Relaxed structures from a DFT study of B on As's site in Ga3AlAs4 (P-43m)

They can include metastable forms and reference structures, such as a clean host or a free molecule. Learned potentials proposed many of the starting structures, and made any amorphous part.

A periodic cell (Al6As23BGa18, charge -2), relaxed in r2SCAN:
48
Lattice="-5.6712 -5.6712 5.6712 -5.6712 5.6712 5.6712 -5.6712 0 -11.3425" pbc="T T T"
Ga -8.47 -0.031 -8.465
As -7.029 1.452 -7.132
As -9.886 -1.457 -7.038
Al -11.334 -0.017 -5.673
Al -5.705 -0.028 -5.685
Ga -8.474 2.839 -5.698
Al -11.144 -5.486 -5.481
Ga -8.73 -3.062 -5.456
B -9.935 -4.277 -4.272
As -7.14 -1.461 -4.294
As -9.921 1.428 -4.255
As -4.265 1.415 -4.265
As -12.705 4.297 -4.282
As -12.697 -1.459 -4.226
Ga -11.114 -3.061 -3.065
Ga -5.712 -2.828 -2.837
Ga -14.134 -0.032 -2.821
Ga -8.511 -0.031 -2.838
Ga -2.821 0.023 -2.821
Ga -11.364 2.84 -2.809
As -9.967 -1.461 -1.467
As -9.905 4.306 -1.463
As -15.614 -1.372 -1.371
As -4.255 -1.415 -1.417
As -12.804 1.45 -1.373
As -7.089 1.42 -1.422
Ga -8.509 -2.832 -0.04
Al -11.368 -0.029 -0.039
Al -5.662 0.018 0.011
Ga -8.527 2.863 -0.029
As -12.811 -1.366 1.439
As -7.085 -1.422 1.413
As -9.948 1.422 1.39
As -4.226 1.416 1.439
As -7.083 4.262 1.412
Ga -14.408 0.205 2.61
Ga -11.366 -2.809 2.809
Ga -8.513 0.015 2.818
Ga -5.66 -2.829 2.866
Ga -5.645 2.862 2.853
As -12.811 1.377 4.202
As -7.038 -4.286 4.297
As -9.924 -1.415 4.254
As -7.08 1.422 4.252
Al -11.355 0.029 5.649
Ga -8.466 -2.826 5.671
Ga -8.483 2.858 5.689
As -9.909 1.411 7.095

A periodic cell (Al6As23BGa18), relaxed in r2SCAN with forces of up to 0.17 eV/Å left:
48
Lattice="-5.6712 -5.6712 5.6712 -5.6712 5.6712 5.6712 -5.6712 0 -11.3425" pbc="T T T"
Ga -8.49 -0.024 -8.488
As -9.928 -1.438 -7.055
As -7.066 1.458 -7.136
Al -5.74 0.029 -5.67
Ga -8.546 2.818 -5.73
Al -11.234 -5.543 -5.553
Ga -8.67 -2.989 -5.502
B -10.193 -4.018 -4.505
As -12.753 -1.42 -4.252
As -7.139 -1.433 -4.285
As -9.941 1.426 -4.26
As -4.26 1.418 -4.265
Ga -11.208 -2.966 -3.013
Ga -5.666 -2.784 -2.879
Ga -11.409 2.817 -2.865
Ga -14.181 -0.012 -2.825
Ga -8.522 -0.006 -2.846
Ga -2.828 0.021 -2.822
As -9.962 -1.438 -1.47
As -7.09 -4.188 -1.423
As -4.261 -1.397 -1.423
As -7.099 1.427 -1.434
As -12.82 1.455 -1.392
As -10.004 4.265 -1.432
Al -11.345 0.027 -0.075
Ga -8.552 -2.788 -0.001
Al -5.675 0.023 0.003
Ga -8.502 2.851 -0.014
As -12.753 -1.423 1.337
As -7.095 -1.406 1.412
As -1.402 -1.382 1.387
As -9.944 1.427 1.392
As -4.248 1.415 1.434
As -7.095 4.274 1.409
Ga -11.342 -2.826 2.833
Ga -5.676 -2.82 2.843
Ga -8.514 0.023 2.819
Ga -5.665 2.856 2.835
Ga -13.997 -0.179 2.995
As -9.932 -1.396 4.247
As -7.095 1.435 4.239
As -7.071 -4.237 4.272
Ga -8.508 -2.821 5.67
Al -11.341 0.018 5.673
Al -5.689 -0.001 5.663
Ga -8.501 2.858 5.664
As -9.918 1.436 7.086
As -9.962 -1.374 9.948

A periodic cell (Al6As23BGa18, atomic moments summing to 1.1 μB), relaxed in r2SCAN with forces of up to 0.19 eV/Å left:
48
Lattice="-5.6712 -5.6712 5.6712 -5.6712 5.6712 5.6712 -5.6712 0 -11.3425" pbc="T T T"
As -7.045 -1.344 -9.934
Ga -8.507 -0.03 -8.469
As -7.09 1.435 -7.096
As -9.923 -1.468 -7.04
Al -5.719 -0.023 -5.679
Ga -8.513 2.856 -5.687
Al -11.208 -5.465 -5.532
Ga -8.662 -3.091 -5.545
As -7.156 -1.479 -4.287
As -9.934 1.432 -4.26
As -4.285 1.426 -4.258
B -9.929 -4.202 -4.24
As -12.723 -1.46 -4.244
Ga -11.231 -3.085 -3.011
Ga -8.524 -0.029 -2.856
Ga -5.684 -2.818 -2.845
Ga -14.152 -0.026 -2.85
Ga -2.834 0.02 -2.828
Ga -11.357 2.856 -2.836
As -7.131 -4.234 -1.461
As -9.961 -1.474 -1.486
As -9.936 4.331 -1.477
As -4.26 -1.395 -1.419
As -15.609 -1.334 -1.369
As -12.777 1.43 -1.419
As -7.103 1.425 -1.439
Al -11.359 -0.03 -0.052
Ga -8.529 -2.826 -0.024
Al -5.678 0.027 0.008
Ga -8.518 2.873 -0.044
As -12.815 -1.352 1.409
As -7.103 -1.406 1.409
As -9.944 1.433 1.372
As -4.25 1.43 1.449
As -7.092 4.277 1.411
Ga -14.332 0.201 2.66
Ga -11.381 -2.799 2.814
Ga -5.675 -2.823 2.832
Ga -8.527 0.026 2.813
Ga -5.672 2.873 2.861
As -9.941 -1.397 4.243
As -7.07 -4.229 4.277
As -7.09 1.428 4.253
Al -11.362 0.027 5.646
Ga -8.514 -2.815 5.666
Al -5.675 -0.014 5.676
Ga -8.481 2.874 5.674
As -9.912 1.433 7.077

A periodic cell (Al6As23BGa18, charge +2), relaxed in r2SCAN with forces of up to 0.14 eV/Å left:
48
Lattice="-5.6712 -5.6712 5.6712 -5.6712 5.6712 5.6712 -5.6712 0 -11.3425" pbc="T T T"
As -7.058 -1.359 -9.945
Ga -8.485 -0.035 -8.484
As -7.098 1.459 -7.126
Al -5.715 0.022 -5.661
Ga -8.551 2.823 -5.698
Al -11.287 -5.526 -5.616
Ga -8.629 -3.003 -5.594
B -10.227 -3.884 -4.548
As -7.142 -1.455 -4.296
As -9.93 1.415 -4.253
Ga -11.282 -2.977 -2.991
Ga -5.657 -2.803 -2.869
Ga -8.525 -0.042 -2.861
Ga -11.358 2.836 -2.873
Ga -14.172 -0.013 -2.815
Ga -2.837 -0.012 -2.831
Ga -5.674 2.836 -2.838
As -9.964 -1.45 -1.471
As -7.067 -4.191 -1.399
As -4.264 -1.396 -1.413
As -15.619 -1.35 -1.377
As -7.102 1.413 -1.44
As -12.792 1.461 -1.431
As -9.985 4.273 -1.421
Al -11.334 0.027 -0.053
Ga -8.544 -2.817 0.002
Al -5.684 0.01 0.002
Ga -8.491 2.836 -0.003
As -12.749 -1.419 1.341
As -9.937 -4.244 1.413
As -7.109 -1.399 1.399
As -9.936 1.438 1.394
As -4.269 1.414 1.443
As -7.079 4.281 1.415
Ga -5.689 -2.824 2.812
Ga -8.513 0.02 2.828
Ga -5.68 2.852 2.848
Ga -13.927 -0.222 3.061
As -9.941 -1.394 4.247
As -7.093 -4.197 4.26
As -4.285 -1.438 4.268
As -7.082 1.442 4.263
Ga -8.542 -2.828 5.669
Al -11.321 0.019 5.683
Al -5.693 -0.004 5.673
Ga -8.499 2.856 5.661
As -7.108 -1.421 7.08
As -9.906 1.439 7.092

A periodic cell (Al6As23BGa18, charge +2, atomic moments summing to 1.1 μB), relaxed in r2SCAN with forces of up to 0.14 eV/Å left:
48
Lattice="-5.6712 -5.6712 5.6712 -5.6712 5.6712 5.6712 -5.6712 0 -11.3425" pbc="T T T"
Ga -8.595 -0.063 -8.408
As -9.971 -1.519 -6.976
As -7.161 1.384 -7.039
Al -5.695 -0.048 -5.67
Ga -8.577 -3.12 -5.633
Al -11.331 0.005 -5.632
Ga -8.446 2.858 -5.54
As -7.162 -1.525 -4.318
As -4.281 1.385 -4.254
As -9.928 1.436 -4.238
Ga -8.475 -0.01 -2.896
Ga -5.689 -2.82 -2.85
Ga -2.89 -0.009 -2.808
Ga -14.148 0.136 -2.823
Ga -5.612 2.81 -2.777
Ga -11.283 2.923 -2.842
Ga -11.649 -2.563 -2.541
As -12.626 1.451 -1.464
As -9.887 4.378 -1.515
As -9.853 -1.432 -1.428
As -4.299 -1.406 -1.405
As -7.092 1.413 -1.432
As -15.345 -0.947 -0.942
Ga -8.511 2.88 -0.074
Ga -8.5 -2.919 -0.014
Al -11.272 0.009 -0.018
Al -5.723 -0.005 0.018
Al -0.229 0.126 0.123
B -15.101 0.599 0.587
As -12.596 -1.449 1.432
As -7.129 -1.44 1.413
As -9.906 1.475 1.393
As -7.121 4.321 1.4
As -1.493 -1.406 1.491
As -4.271 1.398 1.475
Ga -14.208 0.056 2.541
Ga -5.918 2.688 2.693
Ga -8.527 0.011 2.809
Ga -5.718 -2.815 2.856
As -12.815 1.391 4.137
As -7.173 -4.2 4.261
As -9.929 -1.391 4.273
As -7.135 1.408 4.33
Al -11.376 0.031 5.62
Ga -8.578 -2.823 5.695
Ga -8.572 2.866 5.696
As -7.164 -1.384 7.088
As -9.987 1.442 7.098

A periodic cell (Al6As23BGa18, charge -1, atomic moments summing to 0.5 μB), relaxed in r2SCAN with forces of up to 0.23 eV/Å left:
48
Lattice="-5.6712 -5.6712 5.6712 -5.6712 5.6712 5.6712 -5.6712 0 -11.3425" pbc="T T T"
As -7.033 -1.358 -9.915
Ga -8.492 -0.024 -8.455
As -7.056 1.438 -7.112
As -9.915 -1.448 -7.046
Al -5.702 -0.029 -5.671
Ga -8.477 2.837 -5.676
Al -11.157 -5.485 -5.477
Ga -8.721 -3.052 -5.517
As -7.147 -1.473 -4.282
As -9.929 1.427 -4.251
B -9.882 -4.216 -4.209
As -12.722 -1.447 -4.24
As -4.268 1.416 -4.247
Ga -11.199 -3.06 -3.057
Ga -5.698 -2.83 -2.836
Ga -14.141 -0.02 -2.831
Ga -8.517 -0.03 -2.846
Ga -2.813 0.023 -2.803
Ga -11.356 2.838 -2.802
As -9.96 -1.473 -1.478
As -15.588 -1.352 -1.351
As -4.257 -1.407 -1.41
As -12.799 1.436 -1.389
As -7.093 1.412 -1.419
As -9.917 4.294 -1.446
Ga -8.52 -2.837 -0.031
Al -11.364 -0.031 -0.039
Al -5.667 0.02 0.022
Ga -8.52 2.859 -0.024
As -12.794 -1.377 1.433
As -7.097 -1.419 1.412
As -9.943 1.422 1.387
As -7.089 4.267 1.424
As -4.239 1.43 1.452
Ga -14.398 0.143 2.623
Ga -11.368 -2.814 2.825
Ga -5.663 -2.82 2.848
Ga -8.52 0.017 2.824
Ga -5.659 2.877 2.873
As -12.819 1.396 4.197
As -7.031 -4.245 4.313
As -9.933 -1.406 4.255
As -7.089 1.434 4.256
Al -11.367 0.023 5.649
Ga -8.494 -2.816 5.677
Al -5.675 -0.006 5.672
Ga -8.477 2.874 5.691
As -9.918 1.421 7.083

A periodic cell (Al6As23BGa18, charge +1, atomic moments summing to 0.6 μB), relaxed in r2SCAN with forces of up to 0.12 eV/Å left:
48
Lattice="-5.6712 -5.6712 5.6712 -5.6712 5.6712 5.6712 -5.6712 0 -11.3425" pbc="T T T"
As -7.064 -1.369 -9.937
Ga -8.497 -0.009 -8.496
As -7.103 1.445 -7.104
Al -5.724 0.02 -5.67
Ga -8.558 2.832 -5.697
Al -11.286 -5.534 -5.608
Ga -8.644 -2.978 -5.626
B -10.22 -3.879 -4.538
As -7.147 -1.462 -4.295
As -9.938 1.405 -4.262
As -4.261 1.415 -4.262
Ga -11.318 -2.964 -2.995
Ga -5.663 -2.796 -2.875
Ga -8.519 -0.025 -2.859
Ga -11.365 2.835 -2.872
Ga -14.178 0.003 -2.826
Ga -2.834 0.002 -2.826
Ga -5.664 2.833 -2.831
As -9.959 -1.461 -1.486
As -7.066 -4.194 -1.4
As -15.615 -1.357 -1.389
As -4.265 -1.402 -1.417
As -12.776 1.44 -1.426
As -7.099 1.415 -1.435
As -9.978 4.246 -1.403
Al -11.34 0.011 -0.061
Ga -8.549 -2.803 -0.006
Al -5.681 0.022 0.007
Ga -8.485 2.83 0.013
As -12.746 -1.435 1.354
As -7.11 -1.408 1.401
As -9.939 1.415 1.398
As -4.253 1.427 1.43
As -7.078 4.277 1.418
Ga -5.686 -2.801 2.824
Ga -8.514 0.016 2.827
Ga -5.675 2.855 2.848
Ga -13.915 -0.248 3.088
As -9.94 -1.398 4.247
As -7.095 1.434 4.247
As -7.084 -4.205 4.258
As -4.273 -1.42 4.262
Ga -8.528 -2.812 5.665
Al -11.317 0.019 5.69
Al -5.694 0.002 5.663
Ga -8.497 2.859 5.661
As -7.109 -1.411 7.077
As -9.914 1.451 7.101

A periodic cell (Al6As23BGa18, charge +1, atomic moments summing to 0.6 μB), relaxed in r2SCAN with forces of up to 0.23 eV/Å left:
48
Lattice="-5.6712 -5.6712 5.6712 -5.6712 5.6712 5.6712 -5.6712 0 -11.3425" pbc="T T T"
Ga -8.499 -0.017 -8.49
As -7.096 1.453 -7.12
Al -5.732 0.024 -5.666
Ga -8.557 2.828 -5.709
Al -11.275 -5.522 -5.601
Ga -8.648 -2.992 -5.598
B -10.221 -3.914 -4.537
As -7.153 -1.458 -4.297
As -9.944 1.421 -4.26
As -4.267 1.422 -4.264
Ga -11.291 -2.97 -2.999
Ga -5.663 -2.793 -2.878
Ga -8.527 -0.024 -2.861
Ga -11.379 2.839 -2.873
Ga -2.835 0.008 -2.829
As -9.967 -1.456 -1.484
As -7.079 -4.186 -1.409
As -4.265 -1.395 -1.422
As -15.623 -1.35 -1.385
As -12.796 1.45 -1.425
As -7.107 1.42 -1.444
As -9.993 4.268 -1.42
Al -11.342 0.022 -0.069
Ga -8.553 -2.798 -0.003
Al -5.682 0.027 -0.003
Ga -8.498 2.843 -0.005
As -12.754 -1.422 1.34
As -7.108 -1.396 1.396
As -1.394 -1.357 1.396
As -9.944 1.427 1.39
As -4.262 1.423 1.437
As -7.088 4.281 1.412
Ga -11.346 -2.829 2.829
Ga -5.691 -2.81 2.814
Ga -8.518 0.023 2.821
Ga -5.677 2.862 2.844
Ga -13.947 -0.214 3.049
As -9.945 -1.392 4.242
As -7.095 1.44 4.246
As -7.089 -4.201 4.262
As -4.282 -1.43 4.267
Ga -8.538 -2.813 5.666
Al -11.33 0.026 5.678
Al -5.697 0.004 5.665
Ga -8.498 2.866 5.657
As -7.107 -1.414 7.079
As -9.914 1.45 7.086
Ga -8.513 0.001 8.511

A periodic cell (Al12As47BGa36, charge -1, atomic moments summing to 0.6 μB), relaxed in r2SCAN with forces of up to 0.14 eV/Å left:
96
Lattice="5.6712 11.3425 5.6712 5.6712 5.6712 -11.3425 -5.6712 11.3425 -5.6712" pbc="T T T"
Al 0.186 17.185 -16.82
Ga 2.837 11.343 -14.173
Ga 0.003 14.199 -14.166
As 1.446 15.634 -12.806
Ga 2.823 14.201 -11.368
Al 0.001 16.994 -11.366
Ga 2.845 19.844 -11.38
Ga 2.882 8.507 -11.341
Al 0.007 11.332 -11.331
Ga -2.835 14.166 -11.324
As 4.308 9.879 -9.899
As 1.418 12.759 -9.918
As -1.416 15.592 -9.911
As 4.261 15.587 -9.93
As 1.421 18.417 -9.944
As 4.252 21.256 -9.93
Ga 5.89 8.305 -8.729
Ga 2.874 5.661 -8.496
Ga 0.014 8.495 -8.505
Ga -2.826 11.332 -8.461
Ga 2.866 11.324 -8.523
Ga -0.028 14.156 -8.468
Ga 5.685 14.164 -8.512
Ga 2.838 17.006 -8.513
Ga 8.532 17.021 -8.48
Ga 0.01 19.831 -8.511
Ga 5.68 19.845 -8.508
Ga 2.845 22.681 -8.506
As 4.316 7.095 -7.137
As 1.433 9.92 -7.092
As 7.067 9.873 -7.141
As 4.267 12.746 -7.086
As 1.414 15.591 -7.083
As 7.093 15.59 -7.087
As 4.261 18.42 -7.086
As 1.417 21.263 -7.088
As 7.097 21.256 -7.078
As 4.263 24.095 -7.079
As -1.462 12.769 -7.024
Al 0.01 5.658 -5.663
Ga -2.825 8.53 -5.666
Ga 2.872 8.482 -5.702
Al -0.019 11.324 -5.673
Al 5.699 11.309 -5.698
Ga 2.833 14.162 -5.668
Ga 8.539 14.195 -5.658
Al 5.685 17.01 -5.663
Ga 2.834 19.837 -5.665
Al -0.025 16.98 -5.646
Ga -3.06 13.978 -5.439
As 1.428 7.082 -4.254
As 4.267 9.912 -4.264
B -4.26 12.725 -4.274
As 1.406 12.745 -4.255
As 7.097 12.75 -4.268
As -1.465 15.539 -4.279
As 4.256 15.591 -4.255
As 9.97 15.626 -4.275
As 7.111 18.423 -4.255
As -1.458 9.963 -4.228
As 1.403 18.42 -4.246
As 4.25 21.258 -4.243
Ga -3.051 11.552 -3.053
Ga -0.021 8.528 -2.855
Ga 0 2.835 -2.791
Ga 2.824 5.648 -2.801
Ga 2.838 11.326 -2.843
Ga -0.03 14.169 -2.825
Ga 5.674 14.163 -2.837
Ga -2.819 16.983 -2.821
Ga 2.84 17.012 -2.826
Ga 0.014 19.866 -2.8
As -1.458 12.713 -1.46
As 1.444 4.204 -1.364
As -1.41 7.088 -1.415
As 4.26 7.078 -1.406
As 1.418 9.915 -1.417
As 4.257 12.743 -1.415
As 1.417 15.585 -1.422
As 7.099 15.586 -1.42
As -1.41 18.423 -1.41
As 4.263 18.424 -1.405
As 1.393 21.296 -1.37
Al -0.005 5.645 -0.009
Ga 2.837 8.499 0.014
Al -0.018 11.349 -0.024
Al 5.682 11.34 0.014
Ga 2.838 14.172 0.007
Al 0.01 17.008 0.009
As 1.421 7.061 1.413
As 4.259 9.924 1.424
As 1.418 12.742 1.414
As 7.089 12.75 1.444
As 4.261 15.586 1.427
As 1.419 18.433 1.419
As 4.299 12.716 4.3

A periodic cell (Al12As47BGa36, charge +1, atomic moments summing to 0.6 μB), relaxed in r2SCAN:
96
Lattice="5.6712 11.3425 5.6712 5.6712 5.6712 -11.3425 -5.6712 11.3425 -5.6712" pbc="T T T"
As 1.362 15.572 -12.75
Ga 2.845 8.52 -11.354
Ga 2.841 14.159 -11.317
Al -0.029 17.042 -11.337
Ga 2.786 19.875 -11.34
As 4.272 9.903 -9.924
As 1.397 12.749 -9.915
As -1.424 15.592 -9.927
As 4.254 15.599 -9.923
As 1.409 18.424 -9.923
As 4.244 21.262 -9.937
Ga 5.813 8.375 -8.675
Ga 5.639 25.507 -8.554
Ga 2.852 5.677 -8.509
Ga -2.834 11.346 -8.49
Ga 2.846 11.336 -8.506
Ga -0.026 14.179 -8.478
Ga 5.688 14.174 -8.509
Ga 2.832 17.015 -8.498
Ga 5.661 19.852 -8.508
Ga 2.831 22.687 -8.516
As 4.291 7.105 -7.134
As 1.418 9.919 -7.1
As 7.056 9.89 -7.145
As -1.459 12.777 -7.053
As 4.264 12.755 -7.098
As 1.413 15.595 -7.084
As 7.093 15.597 -7.092
As 4.254 18.427 -7.087
As 1.413 21.271 -7.093
As 7.081 21.271 -7.097
As 4.247 24.103 -7.095
Ga 2.865 8.507 -5.699
Al 5.684 11.325 -5.697
Al 0.009 11.37 -5.703
Ga 2.842 14.175 -5.678
Ga 8.527 14.191 -5.673
Al -0.022 16.996 -5.66
Al 5.677 17.015 -5.671
Ga 2.825 19.846 -5.674
Al 5.66 22.683 -5.676
Al -5.572 11.478 -5.572
Ga -2.998 14.044 -5.526
B -4.556 13.035 -4.556
As 1.431 7.075 -4.275
As -1.403 9.901 -4.312
As 4.262 9.921 -4.263
As 1.423 12.752 -4.265
As 7.091 12.756 -4.275
As -1.469 15.56 -4.288
As 4.252 15.598 -4.261
As 9.945 15.632 -4.283
As 1.4 18.428 -4.255
As 7.097 18.431 -4.267
As 4.243 21.266 -4.259
Ga 0.008 14.203 -2.885
Ga 5.672 19.847 -2.851
Ga -0.007 2.847 -2.829
Ga 2.84 5.664 -2.826
Ga 0.031 8.489 -2.833
Ga 5.668 8.504 -2.83
Ga 2.849 11.344 -2.843
Ga 5.671 14.173 -2.848
Ga -2.832 17.001 -2.834
Ga 2.829 17.016 -2.842
Ga 0.002 19.864 -2.82
Ga -2.585 11.087 -2.589
As 1.422 4.227 -1.399
As -1.416 7.087 -1.422
As 4.249 7.083 -1.41
As 1.425 9.928 -1.421
As -1.401 12.802 -1.405
As 4.259 12.755 -1.419
As 1.41 15.592 -1.428
As 7.087 15.594 -1.432
As -1.419 18.427 -1.423
As 4.252 18.432 -1.427
As 1.389 21.304 -1.397
Al -0.006 5.656 -0.01
Ga 2.836 8.501 0.014
Al 0.02 11.339 0.016
Al 5.675 11.345 0.005
Ga 2.838 14.181 -0.011
Ga 8.496 14.177 -0.002
Al -0.01 17.007 -0.011
Al 5.671 17.012 -0.014
Ga 2.792 19.837 -0.034
As 1.412 7.07 1.41
As 4.253 9.924 1.416
As 1.421 12.769 1.419
As 7.083 12.759 1.424
As 4.251 15.6 1.407
As 1.412 18.416 1.408
Ga 2.844 11.348 2.841
Ga 2.836 17.011 2.832
As 4.262 12.759 4.258

A periodic cell (Al12As47BGa36, charge -2), relaxed in r2SCAN:
96
Lattice="5.6712 11.3425 5.6712 5.6712 5.6712 -11.3425 -5.6712 11.3425 -5.6712" pbc="T T T"
Ga -0.003 14.211 -14.166
As 1.441 15.648 -12.805
Ga 2.814 14.205 -11.374
Al -0.015 16.997 -11.372
Ga 2.838 19.855 -11.383
Ga 2.875 8.516 -11.346
Al 0.005 11.343 -11.338
Ga -2.839 14.175 -11.329
As 1.409 18.427 -9.95
As 4.306 9.882 -9.904
As 1.421 12.765 -9.924
As -1.418 15.599 -9.914
As 4.256 15.6 -9.936
As 4.256 21.269 -9.935
Ga 5.889 8.283 -8.732
Ga 2.876 5.66 -8.497
Ga 0.015 8.504 -8.512
Ga -2.822 11.331 -8.468
Ga 2.865 11.318 -8.535
Ga -0.03 14.152 -8.48
Ga 5.678 14.174 -8.516
Ga 2.824 17.014 -8.521
Ga 0 19.842 -8.517
Ga 5.675 19.854 -8.509
Ga 2.841 22.686 -8.508
As 4.306 7.111 -7.134
As 1.431 9.927 -7.091
As 7.059 9.879 -7.141
As 4.258 12.755 -7.091
As 1.407 15.6 -7.086
As 7.093 15.597 -7.088
As 4.256 18.421 -7.091
As 1.411 21.271 -7.085
As 7.093 21.268 -7.085
As 4.256 24.103 -7.084
As -1.462 12.784 -7.037
Al 0.006 5.672 -5.669
Ga -2.82 8.543 -5.676
Ga 2.866 8.481 -5.702
Al -0.029 11.324 -5.689
Al 5.694 11.316 -5.704
Ga 2.827 14.169 -5.673
Ga 8.54 14.201 -5.657
Al -0.031 16.988 -5.651
Al 5.689 17.021 -5.666
Ga 2.832 19.842 -5.671
Al -5.479 11.533 -5.481
Ga -3.06 13.954 -5.454
As 1.421 7.091 -4.253
As 4.258 9.929 -4.266
B -4.269 12.749 -4.27
As 1.391 12.756 -4.265
As 7.094 12.754 -4.27
As -1.466 15.551 -4.286
As 4.258 15.599 -4.263
As 9.975 15.638 -4.282
As 1.404 18.427 -4.25
As 7.114 18.43 -4.251
As 4.253 21.265 -4.257
As -1.459 9.976 -4.229
Ga -3.06 11.561 -3.062
Ga -0.027 8.532 -2.859
Ga 2.823 11.344 -2.85
Ga -0.003 2.845 -2.8
Ga 2.809 5.644 -2.808
Ga -2.838 5.682 -2.839
Ga -0.039 14.184 -2.834
Ga 5.675 14.171 -2.842
Ga -2.827 16.982 -2.83
Ga 2.838 17.015 -2.832
Ga 0.015 19.871 -2.805
As -1.463 12.731 -1.464
As 1.438 4.209 -1.366
As -1.417 7.098 -1.419
As 4.253 7.084 -1.416
As 1.41 9.929 -1.418
As 4.254 12.751 -1.419
As 1.411 15.597 -1.418
As 7.089 15.594 -1.42
As -1.415 18.431 -1.415
As 4.26 18.433 -1.416
As 1.391 21.31 -1.371
Al -0.014 5.644 -0.015
Ga 2.828 8.502 0.005
Al -0.025 11.364 -0.028
Al 5.679 11.351 0.015
Ga 2.836 14.182 0.001
Al 0.011 17.028 0.008
As 1.413 7.068 1.412
As 4.258 9.926 1.418
As 1.417 12.754 1.415
As 7.093 12.757 1.442
As 4.259 15.598 1.418
As 1.422 18.454 1.418
Ga 2.861 11.358 2.857
As 4.298 12.733 4.295

A periodic cell (Al12As47BGa36), relaxed in r2SCAN:
96
Lattice="5.6712 11.3425 5.6712 5.6712 5.6712 -11.3425 -5.6712 11.3425 -5.6712" pbc="T T T"
Al 0.116 17.129 -16.893
B 1.135 18.687 -15.872
Ga 2.835 22.662 -14.176
As 4.242 12.758 -12.768
As 1.37 15.575 -12.755
As 4.256 18.479 -12.755
As 4.244 24.102 -12.764
Al 5.656 22.682 -11.353
Ga 2.844 8.509 -11.347
Al 5.66 11.326 -11.348
Ga 2.839 14.156 -11.316
Al -0.032 17.04 -11.345
Al 5.679 17.013 -11.33
Ga 2.783 19.877 -11.339
As 4.271 9.901 -9.922
As 1.398 12.746 -9.913
As 7.081 12.743 -9.928
As -1.424 15.595 -9.933
As 4.247 15.605 -9.924
As 1.403 18.426 -9.924
As 7.093 18.437 -9.916
As 4.242 21.267 -9.934
As 7.081 24.089 -9.929
Ga 5.817 8.359 -8.674
Ga 2.849 5.667 -8.5
Ga -2.834 11.339 -8.488
Ga 2.846 11.322 -8.509
Ga -0.031 14.171 -8.486
Ga 5.676 14.169 -8.511
Ga 2.821 17.014 -8.499
Ga 8.518 17.005 -8.493
Ga 5.656 19.849 -8.508
Ga 2.823 22.685 -8.512
Ga 8.497 22.671 -8.512
Ga 5.635 25.505 -8.547
As 4.286 7.112 -7.133
As 1.406 9.923 -7.088
As 7.051 9.896 -7.135
As -1.465 12.784 -7.052
As 4.25 12.756 -7.094
As 1.402 15.594 -7.084
As 7.082 15.594 -7.088
As 4.247 18.426 -7.087
As 9.942 18.418 -7.064
As 1.405 21.27 -7.089
As 7.076 21.265 -7.088
As 4.244 24.102 -7.09
Ga 2.855 8.499 -5.697
Al 5.675 11.326 -5.695
Al -0.003 11.371 -5.7
Ga 2.836 14.178 -5.678
Ga 8.518 14.188 -5.667
Al -0.026 16.995 -5.661
Al 5.673 17.016 -5.671
Ga 2.82 19.843 -5.673
Al 5.657 22.679 -5.674
Ga -3.003 14.025 -5.517
As 1.426 7.076 -4.268
As -1.412 9.904 -4.301
As 4.255 9.924 -4.264
As 1.417 12.755 -4.263
As 7.085 12.755 -4.27
As -1.465 15.563 -4.286
As 4.25 15.601 -4.26
As 9.941 15.628 -4.278
As 1.399 18.425 -4.252
As 7.096 18.426 -4.258
As 4.241 21.264 -4.257
Ga 0.005 14.206 -2.881
Ga -0.007 2.835 -2.818
Ga 2.829 5.651 -2.819
Ga 0.023 8.486 -2.827
Ga 5.659 8.504 -2.832
Ga 2.842 11.344 -2.844
Ga 5.666 14.173 -2.847
Ga 2.827 17.013 -2.841
Ga 5.669 19.845 -2.849
Ga 0.001 19.858 -2.82
Ga -2.637 11.133 -2.637
As 1.416 4.23 -1.393
As 4.244 7.083 -1.412
As 1.416 9.934 -1.418
As 4.254 12.757 -1.418
As 1.407 15.595 -1.42
As 7.079 15.593 -1.424
As 4.25 18.429 -1.422
As 1.39 21.298 -1.395
Ga 2.828 8.498 0.011
Al 5.669 11.344 0.006
Ga 2.834 14.178 -0.005
Ga 8.489 14.173 0.002
Al 5.664 17.007 -0.006
Ga 2.794 19.833 -0.032
As 4.253 9.922 1.416
As 7.08 12.755 1.429
As 4.253 15.592 1.416

A periodic cell (Al6As23BGa18), relaxed in r2SCAN with forces of up to 0.23 eV/Å left:
48
Lattice="-5.6712 -5.6712 5.6712 -5.6712 5.6712 5.6712 -5.6712 0 -11.3425" pbc="T T T"
As -7.024 -1.347 -9.895
Ga -8.471 -0.015 -8.433
As -7.04 1.454 -7.101
As -9.907 -1.434 -7.044
Al -11.337 0.005 -5.668
Al -5.677 -0.019 -5.666
Ga -8.469 2.837 -5.666
Al -11.152 -5.494 -5.469
Ga -8.704 -3.039 -5.528
As -7.134 -1.453 -4.281
B -9.834 -4.17 -4.171
As -12.71 -1.432 -4.232
As -9.921 1.438 -4.244
As -4.258 1.426 -4.236
Ga -11.2 -3.05 -3.048
Ga -8.508 -0.021 -2.85
Ga -5.686 -2.819 -2.835
Ga -14.127 -0.017 -2.821
Ga -2.799 0.02 -2.794
Ga -11.341 2.842 -2.793
As -7.136 -4.263 -1.469
As -9.942 -1.447 -1.463
As -4.249 -1.401 -1.402
As -12.794 1.449 -1.39
As -7.079 1.418 -1.407
As -9.905 4.296 -1.435
As -15.569 -1.342 -1.34
Ga -8.514 -2.839 -0.023
Al -11.363 -0.019 -0.026
Al -5.654 0.018 0.032
Ga -8.508 2.857 -0.009
As -12.781 -1.373 1.44
As -7.089 -1.413 1.419
As -9.941 1.432 1.391
As -7.072 4.271 1.435
As -4.223 1.43 1.463
Ga -14.396 0.114 2.622
Ga -11.357 -2.814 2.834
Ga -8.516 0.021 2.827
Ga -5.648 -2.819 2.852
Ga -5.649 2.872 2.881
As -7.015 -4.228 4.327
As -9.921 -1.402 4.261
As -7.083 1.444 4.261
Ga -8.485 -2.814 5.689
Al -11.354 0.015 5.656
Ga -8.464 2.878 5.698
As -9.91 1.426 7.086
